Computed values

| Compound | Method | Remark | Log10 of the forward rate constant in s⁻¹ (200 °C) | Log10 of the forward rate constant in s⁻¹ (300 °C) | Log10 of the forward rate constant in s⁻¹ (400 °C) | Log10 of the backward rate constant in s⁻¹ (300 °C, per site at unit coverages) |
|---|---|---|---|---|---|---|
| C₂H₅* → C₂H₄* + H* on Al/Rh-terminated RhAl(110) | harmonic transition-state theory on r²SCAN+rVV10//rev-vdW-DF2 | the same calculation in rev-vdW-DF2 missed its lab check on barriers | 8.9 | 9.5 | 9.9 | 3.3 |
| loss of one H atom from adsorbed CH₂C(CH₂)NH to the Cu(111) surface, leaving CH₂C(CH₂)N* and H* | harmonic transition-state theory on r²SCAN+rVV10//rev-vdW-DF2 | the same calculation in rev-vdW-DF2 missed its lab check on barriers | -2.9 | -0.1 | 1.9 | 3.8 |